Calculated properties

Compound & Space group & Functional & Remark & Computed DD-RSH-CAM minimum direct gap minus fundamental gap [eV] \\
\hline
B6O3N4 & P31m & DD-RSH-CAM & - & 0.00 \\
chalcopyrite silver aluminum sulfide & - & DD-RSH-CAM with spin-orbit coupling & - & 0.00 \\
Ca4Bi2O & I4/mmm & DD-RSH-CAM with spin-orbit coupling & - & 0.33 \\
SnOF2 & Pnma & DD-RSH-CAM with spin-orbit coupling & - & 0.00 \\
monoclinic Cs1 Ga1 Te2 & C2/c & DD-RSH-CAM with spin-orbit coupling & - & 0.33 \\
SrGeO3 & Pm-3m & DD-RSH-CAM with spin-orbit coupling & - & 0.64 \\
tetragonal Al2 S4 Te1 & I4/m & DD-RSH-CAM with spin-orbit coupling & - & 0.31 \\
orthorhombic Br1 I4 K1 Sn2 & Cmcm & DD-RSH-CAM with spin-orbit coupling & - & 0.00 \\
calcite-type GaBO3 & R-3c & DD-RSH-CAM with spin-orbit coupling & - & 0.00 \\
Li2Sr2GaAlN4 & P-1 & DD-RSH-CAM with spin-orbit coupling & - & 0.00 \\
rhombohedral Mo6 S5 Se3 Th1 & R3 & DD-RSH-CAM with spin-orbit coupling & - & 0.22 \\
orthorhombic B1 Ge1 Li1 Mg1 O5 & Pbam & DD-RSH-CAM with spin-orbit coupling & - & 0.00 \\
CsNbSBr4 & C2 & DD-RSH-CAM with spin-orbit coupling & - & 0.16 \\
Li2HgSiO4 & Pnma & DD-RSH-CAM with spin-orbit coupling & - & 0.59 \\
tetragonal Al1 Cu1 P4 Si2 & I-4 & DD-RSH-CAM with spin-orbit coupling & - & 0.00 \\
tetragonal Ba2 F8 Li1 N1 O1 Th2 & I-4m2 & DD-RSH-CAM with spin-orbit coupling & - & 0.15 \\
Li2AcInSe4 & Ama2 & DD-RSH-CAM with spin-orbit coupling & - & 0.00 \\
Dy2Hf2O7 pyrochlore & - & DD-RSH-CAM & 4f levels left out & 0.04 \\
monoclinic Ag5 In4 Li5 O20 Sc6 & C2/m & DD-RSH-CAM with spin-orbit coupling & - & 0.02 \\
monoclinic zinc tin phosphide (ZnSnP2) & Cm & DD-RSH-CAM with spin-orbit coupling & - & 0.02 \\
chalcopyrite CuGaSe2 & I-42d & DD-RSH-CAM with spin-orbit coupling & - & 0.00 \\
monoclinic Cu3 P1 S2 Se2 & C2 & DD-RSH-CAM with spin-orbit coupling & - & 0.15 \\
sphalerite zinc selenide & - & DD-RSH-CAM with spin-orbit coupling & - & 0.00 \\
tetragonal niobium oxyphosphate (NbO(PO4)) & P4/n & DD-RSH-CAM with spin-orbit coupling & - & 0.23 \\
inverse spinel magnesium indium oxide & Imma & DD-RSH-CAM with spin-orbit coupling & - & 0.00 \\
tetragonal Ir2 Sb1 Sn1 Ta1 Zr1 & P-4m2 & DD-RSH-CAM with spin-orbit coupling & - & 0.46 \\
tetragonal Ge1 O4 Pd1 Rb2 & P42/n & DD-RSH-CAM with spin-orbit coupling & - & 0.00 \\
tetragonal Al1 Cu5 S4 & I-4 & DD-RSH-CAM with spin-orbit coupling & - & 0.05 \\
B-niobium pentoxide & C2/c & DD-RSH-CAM with spin-orbit coupling & - & 0.15 \\
cristobalite-type phosphorus oxynitride & I212121 & DD-RSH-CAM & - & 0.56 \\
tetragonal N1 O4 Sr4 Y1 & I4/m & DD-RSH-CAM with spin-orbit coupling & - & 0.00 \\
monoclinic Ge1 In2 Te6 & C2/c & DD-RSH-CAM with spin-orbit coupling & - & 0.06 \\